First-principles data

| Formula | Symmetry | System | Method | Remark | Result |
|---|---|---|---|---|---|
| Pd7Au2 | P-31m | neutral Au vacancy, 27-atom cell | HSE03 | - | density of states within about 0.4 eV of the Fermi energy 1.154 states/eV per atom |
| beta-lithium aluminium hydride | - | (001)-oriented surface, 7.8 Å thick layer | HLE16 | - | EA 2.41 eV |
| Mg₃CuZn₂CdSi₂ | Amm2, no. 38 | - | DFT-PBEsol | - | volume per atom 17.0 Å^3/atom |
| Pt3Au2Cu4 | C2/m | (100) surface, 8.0 Å film | HSE12s+SOC | - | density of states within about 0.2 eV of the Fermi energy 0.298 states/eV per atom |
| B2 VRu | Pm-3m | (110) surface, 12.6 Å film | DFT-HSE06 | doubtful: it includes the strain energy of another functional's geometry | surface formation energy 2.39 J m-2 |
| strontium hafnium platinum oxide Sr₂HfPtO₆ | C2/m, no. 12 | neutral Pt self-interstitial (Ptᵢ), supercell size: 30 atoms, reference: pure elements | r²SCAN+D3(BJ) | - | energy of formation 5.84 eV |
| Sn₂SSe | R3m, no. 160 | neutral Sn vacancy (V_Sn) (next to 3 S), 28-atom supercell | rVV10 | - | mean outward relaxation of the nearest neighbours around the defect 0.229 Å; largest displacement of a host atom 0.234 Å |
| diiron carbide (Fe₂C) | - | (010)-oriented film, approximately 10 Å thick, with Ni on the outermost Fe sites | DFT-HSE06 | - | calculated Eg 0.00 eV |
| CdAl₄As₄S | Cm, no. 8 | - | DFT-PBEsol | - | strong-absorption onset (α = 10 μm⁻¹) 2.701 eV; reflectance (589 nm) 31.66 %; n at 589 nm 3.565; optical extinction coefficient at a wavelength of 589 nm 0.162; n at 193 nm 1.347; optical extinction coefficient at a wavelength of 193 nm 2.470 |
| IrCuZnGa intermetallic | I4̄m2, no. 119 | (100)-oriented surface, 9.5 Å thick layer | vdW-DF-C09 | doubtful: it includes the strain energy of another functional's geometry | surface formation energy 2.12 J m-2 |
| ZrTi6Si4 | R-3m | - | PET-OMAD-S (machine-learned potential) | - | volume per atom 15.5 Å^3/atom |
| Sr₂CuGa intermetallic | R3m, no. 160 | (112̄0)-oriented surface, 6.5 Å thick layer | DFT-HSE06 | - | workfunction 2.75 eV |
| strontium silver aluminum selenide SrAg₂AlSe₄ | I222, no. 23 | - | DFT-HSE06 | - | calculated Eg 0.00 eV |
| beta-yttrium pyrosilicate | C2/m, no. 12 | Si-site Fe (Fe_Si), substituted fraction x = 1/6 | DFT-r2SCAN | - | calculated HOMO-LUMO energy gap ΔEHL 0.698 eV |
| Cu₂InBS₄ | I4̄, no. 82 | S-site As (As_S), substituted fraction x = 1/20 | BEEF-vdW | - | net spin magnetization integrated over the cell 0.995 μ_B; largest local magnetic moment (spin contribution) 0.155 μ_B |
| SrTiIr intermetallic | P4/nmm, no. 129 | - | optB86b-vdW | - | density of states within about 0.4 eV of the Fermi energy 0.909 states/eV per atom |